Compound, Functional, Hirshfeld partial charge on the Al atom of the first product [e], Length of the new H-H bond in the second product [Å], Mayer bond order (MBO) of the H–H bond formed in the second product
gas-phase abstraction from AlH(CH3)2 by atomic hydrogen to form AlH(CH2)(CH3) and H2, ωB97X-D3(BJ), 0.52, 0.76, 1.00